Calculated properties

PBEsol on HSE06 geometries run on 4H-silicon carbide [P6₃mc], Nb_Si, 4H polytype, charge 0, spin 1/2, on the quasi-cubic site of Si, about C1 symmetry, nucleus: C with 3 Si at 1.86 to 1.87 Å and 1 Nb at 2.12 Å, 2.12 Å from the atom with the most spin (remark: not fully relaxed) finished: isotropic ¹³C hyperfine coupling a = -11.4 MHz, axial ¹³C hyperfine coupling b (A∥ = a + 2b) = 1.18 MHz, net spin on the atom (in its Voronoi cell) = 0.031 electrons
r2SCAN on HSE06 geometries run on carbon [Fd-3m], N_C-N_C, charge +1, spin 1/2, about D3d symmetry, nucleus: C with 4 C at 1.54 Å, 4.36 Å from the atom with the most spin, mean of 6 alike (remark: in a test radical the isotropic part was over 25% off the all-electron value) finished: isotropic ¹³C hyperfine coupling a = 0.60 MHz, axial ¹³C hyperfine coupling b (A∥ = a + 2b) = 0.20 MHz